Calculated properties

| crystal | symmetry | case | functional | remark | result |
|---|---|---|---|---|---|
| gaseous Si(SiMe3)Cl2 | - | name: dichloro(trimethylsilyl)silicon | ωB97M-V//ωB97X-D3(BJ) | - | change in the cation's energy on relaxing from the neutral's geometry -0.93 eV; change in the anion's energy on relaxing from the neutral's geometry -0.79 eV |
| Mo(110)-(2×1)-O (θ = 1/2, 3-fold hollow sites) | - | C atom (bonded to O and Co, and to 3 Mo of the surface; one of 2 alike) of intact adsorbed CoCp(CO)2, coverage 0.89 × 10¹⁴ cm⁻² | r²SCAN+rVV10 | - | bond length C-O 1.31 Å; bond length C-Co 1.78 Å; shortest bond length C-Mo (to the surface) 2.23 Å; longest bond length C-Mo (to the surface) 2.30 Å; height above the adsorbate-free surface's top heavy atom 0.4 Å |
| two-atom system of uncharged He and B in free space | - | spin treatment: unrestricted, state: lowest found | scalar-relativistic PBE0 | unlike r2SCAN's | net number of unpaired spins (0.3 Å apart) 1; net number of unpaired spins (0.9 Å apart) 1 |
| bare RuAl(110) | - | C atom (bonded to N and 3 C) of intact adsorbed tBuNH2, coverage 1.00 per nm² | PBEsol ΔSCF on r²SCAN+rVV10 geometries | not checked against measurements; the hole is probably overscreened in this small cell | core-level C 1s binding-energy shift (relative to C bonded to N and 3 C in gaseous tBuNH2, after adding the adsorbate-free surface's work function) -0.21 eV |
| amorphous InGaZnO4 | - | O atom (neighbours Ga at 2.05 Å (which has 6 O), In at 2.11 Å (6 O), In at 2.15 Å (3 O), In at 2.25 Å (5 O); 2.14 Å from the defect) at an O vacancy (charge 0; the missing O was bonded to 3 In and 1 Ga; nearest metals In at 1.7 Å, In at 2.2 Å, Ga at 2.2 Å, In at 2.3 Å and Ga at 3.5 Å) | LAK on r²SCAN geometries | such values missed their lab check; a learned potential made the glass; it may ionize in a larger cell | quadrupole coupling C_Q of ¹⁷O 0.94 MHz; field-gradient asymmetry η 0.30 |
| 1,3-dimethylimidazol-2-ylidene adsorbed on hydroxylated monoclinic ZrO2(-111), with 4.5 bridging OH per nm² | - | coverage 0.75 per nm², intact | RPBE-D3//r²SCAN+rVV10 | not checked against measurements; a bond of the surface opens | adsorption energy (negative if bound) -1.52 eV |
| the gas-phase dissociation POF → PF + O | - | - | ωB97M-V//ωB97X-D3(BJ) | not checked against measurements | bond dissociation energy at 0 K 7.15 eV |
| C54 titanium disilicide | Fddd | V_{Ti}-mediated Cr_{Ti} diffusion, path: the lowest for long-range travel along one line | RPBE | a rival form or path lies close; not checked against measurements | lowest principal value of the saddle's elastic dipole less the ground state's orientation average (positive if it expands the crystal) -1.5 eV; middle principal value of the saddle's elastic dipole less the ground state's orientation average (positive if it expands the crystal) 9.4 eV; highest principal value of the saddle's elastic dipole less the ground state's orientation average (positive if it expands the crystal) 16.8 eV |
| SiOCH, modeled as methylated amorphous SiO2 with 2.8 Si-CH3 and 1.4 OH per nm² | - | phenylphosphonic acid adsorbed, A = 1.45 nm², P = 10 Pa | transition-state theory on rev-vdW-DF2//r²SCAN+rVV10 | not checked against measurements; one patch of a glass that a learned potential made; the slab may have a lower form | log10 of the equilibrium fractional coverage by the intact molecule, ignoring reactions (250 °C) -3.1 |
| gas-phase dissociative electron attachment e⁻ + IrCp(CO)(PH3) → IrCp(CO)⁻ + PH3 | - | - | r²SCAN-D4//ωB97X-D3(BJ) | not checked against measurements | thermochemical threshold energy at 0 K 0.84 eV |
| an isolated pair of neutral Se and Br atoms | - | lowest electronic state found, spin-unrestricted | scalar-relativistic r²SCAN | - | expectation value of S² (0.7 Å apart) 0.77; expectation value of S² (0.8 Å apart) 0.76; expectation value of S² (0.9 Å apart) 0.76; expectation value of S² (1 Å apart) 0.76; expectation value of S² (1.1 Å apart) 0.76; expectation value of S² (1.2 Å apart) 0.76 |
| dissociation of adsorbed Al(CH3)ClI into adsorbed Al(CH3)I and an adsorbed Cl atom on Al-terminated γ-TiAl(110) | - | - | optB88-vdW//rev-vdW-DF2 | this method puts whole depositions too far uphill | reaction energy (each species adsorbed separately) 0.18 eV |
| gaseous SnMe3(SMe)⁺ | - | doublet, cation of: (methanethiolato)trimethyltin | ωB97X-D3(BJ) | - | Sn-C distance (center to ligand) 2.112 Å; Sn-S distance 2.582 Å; smallest C-Sn-C angle 116 degrees; largest C-Sn-C angle 118 degrees; C-Sn-S angle 99 degrees |
| hydrogenated amorphous carbon (a-C:H) with 36% H (modelled as C96H54) | - | one H2 molecule, at one cell's bottleneck, centred 1.87 Å from the nearest atom of the undisturbed glass, closest contact H to H 1.81 Å | r²SCAN on r²SCAN+rVV10 geometries | the same calculation in r2SCAN+rVV10 missed its lab check on average over such films; the glass is a bond-switching model | barrier to permeation (highest point of the easiest path through the glass, relative to the free gas) 0.44 eV; barrier to diffusion (highest point of the easiest path through the glass, relative to the lowest site) 0.49 eV |
| organosilicate glass (SiCOH) with two methyl groups to three Si (modelled as Si27C18O45H54) | - | reaction Si-CH3 + HBr → Si-Br + CH4 of one molecule with one Si-CH3 bond, at one 1.85 Å bond picked for a low transition state, with the attacked Si bonded to 3 O and 1 C, and the leaving C to 3 H and 1 Si at angles of 110°, 111° and 112° to the bond | r²SCAN+rVV10 | this method missed its lab check on reaction energies; the glass is a bond-switching model | free energy of reaction (each gas at 1 bar, with the by-product removed to the gas, 25 °C) -0.97 eV; free energy of reaction (each gas at 1 bar, with the by-product removed to the gas, 400 °C) -0.93 eV; free energy of reaction (each gas at 1 bar, with the by-product removed to the gas, 900 °C) -0.84 eV |
| gaseous GeMe3(Me-amd) | - | Me-amd: N,N'-dimethylacetamidinato | PBE0-D3(BJ) | - | dipole moment 1.77 D; HOMO energy -5.78 eV; calculated HOMO-LUMO gap 5.48 eV; zero-point energy 634.2 kJ/mol; standard entropy at 298 K 524 J/(mol K); harmonic wavenumber of the strongest infrared band 1708 cm-1 |